Compound & Space group & Case & Method & Result \\
\hline
BiSbSeTe2 & - & isolated sheet, in-plane uniaxial ε = +0.8%, ⊥ shortest lattice translation & RPBE+D3 & energy relative to the unstrained cell 0.330 meV/atom; uniaxial stress, positive in tension 0.497 N/m \\
Ba2O6PbZr & Fm-3m, cubic & (111) in-plane biaxial strain of +0.75% & PET-OMat-S (machine-learned potential) & energy relative to the unstrained cell 1.266 meV/atom; mean in-plane stress, positive in tension 1.715 GPa \\
As2Nb3V3 & R32, rhombohedral & uniaxial strain ∥ [11-20]: +0.8% & DFT (PBE) & energy relative to the unstrained cell 0.613 meV/atom; uniaxial stress, positive in tension 1.710 GPa \\
HfS2Se6Sn3 & - & isolated sheet, biaxially strained in plane by -0.75% & DFT (PBEsol) & energy relative to the unstrained cell 1.375 meV/atom; mean in-plane stress, positive in tension -0.620 N/m \\
In3GaTe4 & I422 & -1.5% biaxial strain in the (110) plane & PET-MAD-S 1.6 (machine-learned potential) & energy relative to the unstrained cell 2.186 meV/atom; mean in-plane stress, positive in tension -0.767 GPa \\
BiSb3Se2Te4 & R3m & -1.5% biaxial strain in the (0001) plane & PBE+D3(BJ) & energy relative to the unstrained cell 3.420 meV/atom; mean in-plane stress, positive in tension -1.212 GPa \\
ordered Hf0.25Zr0.5Ti0.25O2 & I-4, tetragonal & uniaxial strain ∥ [001]: +2% & PET-OMat-S (machine-learned potential) & energy relative to the unstrained cell 3.239 meV/atom; uniaxial stress, positive in tension 4.412 GPa \\
Al4PAs3 & R3m & +3% biaxial strain in the (0001) plane, other dimensions held & DFT-LDA & energy relative to the unstrained cell 22.41 meV/atom; mean in-plane stress, positive in tension 5.129 GPa \\
rhombohedral Sb & - & uniaxial strain ∥ [0001]: +1.5% & DFT (PBEsol) & energy relative to the unstrained cell 0.544 meV/atom; uniaxial stress, positive in tension 0.545 GPa \\
2H-Si0.5Ge0.5 & - & uniaxial strain ∥ [11-20]: +2.4% & DFT-LDA & energy relative to the unstrained cell 5.824 meV/atom; uniaxial stress, positive in tension 3.727 GPa \\
Cd3HgSe2Te2 & Pmm2 & -3% biaxial strain in the (001) plane & Stillinger-Weber (force field) & energy relative to the unstrained cell 11.87 meV/atom; mean in-plane stress, positive in tension -2.052 GPa \\
CoNiTe2 & P-3m1 & +2% uniaxial strain along [0001] & SevenNet-l3i5 (machine-learned potential) & energy relative to the unstrained cell 3.072 meV/atom; uniaxial stress, positive in tension 2.669 GPa \\
ordered In0.75Ga0.25Te0.5S0.5 & P3m1, trigonal & (0001) in-plane biaxial strain of +0.75% & PET-MAD-S 1.6+D3(BJ) (machine-learned potential) & energy relative to the unstrained cell 0.843 meV/atom; mean in-plane stress, positive in tension 0.607 GPa \\
Ru4GeSi3 & R3 & +3% biaxial strain in the (0001) plane, other dimensions held & r2SCAN meta-GGA & energy relative to the unstrained cell 34.71 meV/atom; mean in-plane stress, positive in tension 13.00 GPa \\
Co2Ge4NiPd & Pm, monoclinic & (001) in-plane biaxial strain of -0.75% & PET-MAD-S 1.6 (machine-learned potential) & energy relative to the unstrained cell 1.117 meV/atom; mean in-plane stress, positive in tension -1.751 GPa \\
SnGe2SeTe2 & P3m1 & +1.5% biaxial strain in the (0001) plane & PET-OMAD-S (machine-learned potential) & energy relative to the unstrained cell 2.350 meV/atom; mean in-plane stress, positive in tension 0.967 GPa \\